Mo3ReS6Se2 (Imm2), V substituting for Mo (next to 6 S), 1 in 6 / LDA (remark: doubtful: it includes the strain energy of another functional's geometry) / ΔE_sub: -1.3 eV
SnS2 (stannic sulfide) (R-3m, #166), substitutional Sc impurity at the Sn site (site 2 of 2), substitution level 1/12 / MACE-MPA-0+D3(BJ) (machine-learned potential) / ΔE_sub: -2.6 eV
Ca2TeCl2 (P-3m1, #164), substitutional Sb impurity at the Te site, substitution level 1/6 / r2SCAN / ΔE_sub: 2.6 eV
Al2Cu2PtRhTi2 (P-4m2, #115), substitutional Ga impurity at the Pt site, substitution level 1/4 / r2SCAN+SOC / ΔE_sub: 1.8 eV
Co2MgB2 (I4/mmm, #139), substitutional In impurity at the Mg site, substitution level 1/5 / HSE06 (remark: doubtful: it includes the strain energy of another functional's geometry) / ΔE_sub: 1.0 eV
purple gold (AuAl2), substitutional Sb impurity at the Al site, substitution level 1/16 / PET-OMat-S (machine-learned potential) / ΔE_sub: 0.9 eV
1T-palladium ditelluride, substitutional Fe impurity at the Pd site, substitution level 1/9 / rMS-RPBEl (remark: doubtful: it includes the strain energy of another functional's geometry) / ΔE_sub: 0.8 eV
Ba2CdSe3 (Pnma), Bi substituting for Cd, 1 in 8 / r2SCAN (remark: doubtful) / ΔE_sub: 2.5 eV
Fe13Ge3 (Pm-3m, #221), substitutional Cd impurity at the Ge site, substitution level 1/6 / r2SCAN / ΔE_sub: 1.4 eV
Sn2CdMg3O8 (Imm2, #44), substitutional N impurity at the O site (next to 1 Cd, 2 Mg and 1 Sn), substitution level 1/16 / HSE06 (remark: doubtful: it includes the strain energy of another functional's geometry) / ΔE_sub: 5.3 eV
ZnCa5O6 (C2/m, #12), substitutional In impurity at the Ca site (site 3 of 3), substitution level 1/20 / HSE06 (remark: doubtful: it includes the strain energy of another functional's geometry) / ΔE_sub: 5.1 eV
2H-CuYO2 (P63/mmc, #194), substitutional Ru impurity at the Y site, substitution level 1/8 / PBEsol / ΔE_sub: 8.4 eV
YSc4AlN6 (Pm), Hf substituting for Sc (site 4 of 4), 1 in 16 / PBEsol (remark: doubtful: it relaxed to a cell whose proportions differ from the given one's by over 8%) / ΔE_sub: -0.5 eV
pyrite-type palladium dinitride (Pa-3, #205), substitutional Rh impurity at the Pd site, substitution level 1/8 / PET-OMat-S (machine-learned potential) / ΔE_sub: -0.4 eV
Ba3SiO5 (tribarium silicate) (I4/mcm, #140), substitutional Sc impurity at the Ba site (10-fold site), substitution level 1/12 / HSE06 (remark: doubtful: it includes the strain energy of another functional's geometry) / ΔE_sub: 1.1 eV
AlInSrGe2 (P3m1, #156), substitutional Tl impurity at the Al site, substitution level 1/9 / HSE06 / ΔE_sub: 0.7 eV
M-yttrium orthotantalate, substitutional Bi impurity at the Y site, substitution level 1/8 / r2SCAN / ΔE_sub: 7.2 eV
ZnY4Se3 (Pm-3m, #221), substitutional Ni impurity at the Zn site, substitution level 1/4 / r2SCAN (remark: doubtful) / ΔE_sub: 0.6 eV
Pd2LaMg2 (I4/mmm, #139), substitutional Sc impurity at the La site, substitution level 1/5 / PBEsol / ΔE_sub: 0.9 eV
w-boron nitride (P63mc, #186), substitutional Cu impurity at the B site, substitution level 1/24 / HSE06 (remark: doubtful: it includes the strain energy of another functional's geometry) / ΔE_sub: 8.9 eV
Zn3Mo2O9 (P21/m), Ge substituting for Zn (site 2 of 3), 1 in 6 / LDA (remark: doubtful: it includes the strain energy of another functional's geometry) / ΔE_sub: 1.7 eV
V6GeSb (Pm-3), P substituting for Sb, 1 in 4 / r2SCAN / ΔE_sub: -1.8 eV
kesterite ZnCu2GeTe4, substitutional Sn impurity at the Te site, substitution level 1/16 / mBEEF (remark: doubtful: it includes the strain energy of another functional's geometry) / ΔE_sub: 1.4 eV
Cr5V3 (Cmmm, #65), substitutional Nb impurity at the vanadium site (site 1 of 2), substitution level 1/12 / optB88-vdW (remark: doubtful: it includes the strain energy of another functional's geometry) / ΔE_sub: 0.7 eV
La2AsTe (R3m, #160), substitutional P impurity at the Te site, substitution level 1/13 / r2SCAN / ΔE_sub: 0.9 eV
Ga3Cu4PtY2 (P-4m2, #115), substitutional La impurity at the Y site, substitution level 1/8 / r2SCAN (remark: doubtful: the cells may differ in a second way, such as a distortion that only some of them made, so their differences needn't come from the stated change) / ΔE_sub: 0.2 eV
cinnabar-type mercury(II) selenide (P3221, #154), substitutional B impurity at the Hg site, substitution level 1/12 / PBEsol / ΔE_sub: 1.5 eV
Al3ZnAg4Sr2 (P-4m2, #115), substitutional Tl impurity at the Al site (4-fold site), substitution level 1/12 / r2SCAN / ΔE_sub: 0.2 eV
Co7Nb4Ti2 (R3m, #160), substitutional Al impurity at the Ti site (15-fold site), substitution level 1/8 / PET-OMat-S (machine-learned potential) / ΔE_sub: -0.1 eV
Pd2Y3 (R-3, #148), substitutional Sc impurity at the Y site (10-fold site), substitution level 1/18 / SG4 (remark: doubtful: it includes the strain energy of another functional's geometry) / ΔE_sub: 0.0 eV
LaPt6Ge3Si (P-6m2), Au substituting for Pt (11-fold site), 1 in 18 / MACE-MPA-0 (machine-learned potential) / ΔE_sub: 1.1 eV
VSi2 (vanadium disilicide) (I4/mmm, #139), substitutional Sn impurity at the Si site, substitution level 1/18 / PET-OMat-S (machine-learned potential) / ΔE_sub: 2.0 eV